Formula; Space group; System; Functional; Result
rutile MgF₂; -; (001) plane strained biaxially by -1%; DFT-PBEsol; frequency of the lowest Γ-point optical mode (negative values denote imaginary frequencies) 76.10 1/cm
Sc₂OsAu; P4/mmm, tetragonal; -; PET-OMat-S (machine-learned potential); frequency of the lowest Γ-point optical mode (negative values denote imaginary frequencies) 77.05 1/cm
AuSb₂; Fm3̄m, cubic; at the lattice parameters of AuAl₂; DFT-PBEsol; frequency of the lowest Γ-point optical mode (negative values denote imaginary frequencies) 188.8 1/cm
UFe2P2; P4/nmm; +0.5% biaxial strain in the (001) plane; DFT-PBEsol; frequency of the lowest Γ-point optical mode (negative values denote imaginary frequencies) 71.72 1/cm
HfTi₂Ga₄; Immm, orthorhombic; -; DFT-PBEsol; frequency of the lowest Γ-point optical mode (negative values denote imaginary frequencies) 65.94 1/cm
RbNa₂Bi; Pmmn, orthorhombic; -; DFT-r2SCAN; frequency of the lowest Γ-point optical mode (negative values denote imaginary frequencies) 44.54 1/cm
C₄H₈I₄Sn; P4̄2₁c, tetragonal; at p = 6 GPa; rVV10; frequency of the lowest Γ-point optical mode (negative values denote imaginary frequencies) -37.38 1/cm
SrMgLiSi₂; P4₂/mmc, tetragonal; -; PET-OMat-S (machine-learned potential); frequency of the lowest Γ-point optical mode (negative values denote imaginary frequencies) 84.31 1/cm
In3Al2P3As2; Cm; -; PET-OMat-S (machine-learned potential); frequency of the lowest Γ-point optical mode (negative values denote imaginary frequencies) 53.64 1/cm
SrLa₂ZrO₆; R3̄, rhombohedral; -; SevenNet-l3i5 (machine-learned potential); frequency of the lowest Γ-point optical mode (negative values denote imaginary frequencies) 107.5 1/cm
Ga₅Al₃AsSb₇; Pmm2, orthorhombic; -; PET-OMAD-S (machine-learned potential); frequency of the lowest Γ-point optical mode (negative values denote imaginary frequencies) 42.76 1/cm
Ge7S6Te; R-3m; -; PET-MAD-S 1.6 (machine-learned potential); frequency of the lowest Γ-point optical mode (negative values denote imaginary frequencies) -144.2 1/cm
CaMgTl2Al; I-4m2; -; optB88-vdW; frequency of the lowest Γ-point optical mode (negative values denote imaginary frequencies) 27.09 1/cm
BaPdO₃; P6₃/mmc, hexagonal; -; DFT-PBEsol; "frequency of the lowest Γ-point optical mode (negative values denote imaginary frequencies) -60.34 1/cm; mean electronic dielectric constant ε_∞ 5.777; directionally averaged long-wavelength refractive index 2.403"
Cd2Hg4S3Se3; Cm; -; Stillinger-Weber (force field); frequency of the lowest Γ-point optical mode (negative values denote imaginary frequencies) 49.85 1/cm
La₄PtO₈; Cmmm, orthorhombic; -; CHGNet 0.3.0+D3(BJ) (machine-learned potential); frequency of the lowest Γ-point optical mode (negative values denote imaginary frequencies) -125.3 1/cm